Computed values

## beta-USi2 (P6/mmm)
LDA results
remark: doubtful: it includes the strain energy of another functional's geometry
formation enthalpy: -0.25 eV per atom
measured: USi2 (phase not stated): formation enthalpy -31.2 kcal/mol (298 K)

## CoNi4Ag3 (Cmmm)
PET-OMat-S (machine-learned potential) results
formation enthalpy: 0.29 eV per atom

## YAuSi (P63mc)
r²SCAN results
formation enthalpy: -0.93 eV per atom

## Au₃BrCl₂Te₆ (P1)
MACE-MPA-0 (machine-learned potential) results
remark: doubtful: it includes the strain energy of another functional's geometry
formation enthalpy: -0.30 eV per atom

## Ga4AsP2Bi (P-42m)
HSE results
formation enthalpy: -0.29 eV per atom

## BaGeSi (P2/c)
GGA-PBEsol results
formation enthalpy: -0.48 eV per atom

## Al₄GaLa₃O₁₂ (Cm)
rMS-RPBEl results
remark: doubtful: it includes the strain energy of another functional's geometry
formation enthalpy: -2.88 eV per atom

## Hf₃Se₂ (I4/mmm)
PET-OMat-S (machine-learned potential) results
remark: doubtful: it includes the strain energy of another functional's geometry
formation enthalpy: -0.89 eV per atom